A Zn atom (neighbours O at 1.91, 1.99 and 1.99 Å; nearest metal Zn at 2.79 Å; 2.22 Å from the defect) at an O vacancy (charge +1; the missing O was bonded to 3 In and 1 Zn; nearest metals In at 1.9 Å, Zn at 2.2 Å, In at 2.5 Å, In at 2.8 Å and In at 2.9 Å) in low-density a-InGaZnO₄ (ρ = 5.53 g/cm³) was studied in LAK on r²SCAN geometries (remark: a learned potential made the glass; this form is never the stable one in HSE06), where its s-orbital spin population in the atom's PAW sphere equals 0.039 electrons, its atomic p spin population (PAW sphere) equals 0.044 electrons and its on-site d spin population (PAW sphere) equals 0.015 electrons. A C atom (bonded to 3 H and B; one of 3 alike) of intact adsorbed BMe3 on hydroxylated α-Al₂O₃(0001) surface with 15.3 bridging OH groups per nm² (coverage 0.73 per nm²) was studied in r²SCAN on r²SCAN+rVV10 geometries, where its Q_Bader of C (ground state) equals -0.61 e, its Bader charge on core-ionised C, counting the hole's positive charge equals -1.33 e, its gain in QTAIM electron population of the adsorbate due to the core hole (exaggerates the charge transfer) equals 0.10 and its initial-state C 1s CLS range over like atoms (max − min) equals 0.11 eV.